Crystal & Symmetry & Method & Result \\
\hline
InRh$_2$Y & P4/mmm, #123 & r2SCAN & PDOS(E$_F$) of yttrium 4d orbitals per eV per atom of Y 0.44; PDOS(E$_F$) of rhodium 4d orbitals per eV per atom of Rh 0.54; PDOS(E$_F$) of indium 5s orbitals per eV per atom of In 0.025; PDOS(E$_F$) of indium 5p orbitals per eV per atom of In 0.29 \\
GaHfIr$_2$ & P4/mmm, #123 & r2SCAN & imaginary part of the dielectric constant due to interband transitions at 3 eV 22; imaginary part of the dielectric constant due to interband transitions at 5 eV 14 \\
Sc5TiP6 & C2/m & r2SCAN & elastic constant C$_{46}$ 20.0 GPa \\
B$_{10}$FeLa$_2$ & Pbam, #55 & r2SCAN & electron occupation of the 2p subshell per boron atom 2.4; occupied B 2p band centre relative to E$_F$ -4.73 eV \\
Ni$_7$Sc$_3$Si$_4$ & C2/m, #12 & r2SCAN & PDOS(E$_F$) of scandium 3d orbitals per eV per atom of Sc 0.61; PDOS(E$_F$) of nickel 3d orbitals per eV per atom of Ni 0.52; PDOS(E$_F$) of silicon 3p orbitals per eV per atom of Si 0.42 \\
Ni$_2$RhS$_4$ & Imma, #74 & r2SCAN & PDOS(E$_F$) of nickel 3d orbitals per eV per atom of Ni 0.62; PDOS(E$_F$) of rhodium 4d orbitals per eV per atom of Rh 0.44; PDOS(E$_F$) of sulfur 3p orbitals per eV per atom of S 0.42 \\
La$_4$NiSn$_8$ & Pmm2, #25 & r2SCAN & ħω_p 3.26 eV; square root of the mean-square Fermi velocity 5.78 ×10⁵ m/s; figure of merit ρ$_{0λ}$ 28.7 ×10⁻¹⁶ Ω m²; minimum plasma energy ħω_p 1.25 eV; maximum Drude plasma frequency 4.15 eV; electrical resistivity times electron mean free path (ρ·λ) for transport along the best axis 17.8 ×10⁻¹⁶ Ω m² \\
NiAs-type PtSb & - & r2SCAN & PDOS(E$_F$) of platinum 5d orbitals per eV per atom of Pt 0.36; PDOS(E$_F$) of antimony 5s orbitals per eV per atom of Sb 0.091; PDOS(E$_F$) of antimony 5p orbitals per eV per atom of Sb 0.38 \\
Cd$_2$K$_2$STe$_2$ & C2/m, #12 & r2SCAN + SOC & energy separation between the VBM and the split-off band 0.55 eV; spin splitting ΔE$_{VB}$ 0.00 meV; valence-band spin-splitting coefficient α 0.00 eV Å; spin splitting Δ$_{CB}$ 0.00 meV; spin-splitting parameter α of the conduction band 0.00 eV Å \\
AlHf$_2$Zn & Amm2, #38 & r2SCAN & imaginary part of the dielectric constant due to interband transitions at 0.5 eV 43; imaginary part of the dielectric constant due to interband transitions at 0.75 eV 25; imaginary part of the dielectric constant due to interband transitions at 1 eV 16; imaginary part of the dielectric constant due to interband transitions at 1.25 eV 15; imaginary part of the dielectric constant due to interband transitions at 1.5 eV 16; imaginary part of the dielectric constant due to interband transitions at 2 eV 13 \\
C$_{13}$H$_{15}$Cl$_2$NO$_3$Ru & P$\bar{1}$, #2 & r2SCAN + SOC & spin splitting ΔE$_{VB}$ 0.00 meV; valence-band spin-splitting coefficient α 0.00 eV Å; spin splitting Δ$_{CB}$ 0.00 meV; spin-splitting parameter α of the conduction band 0.00 eV Å \\
CoMnTeO6 & P42nm & r2SCAN+U & average volume per atom 10.4 A^3/atom \\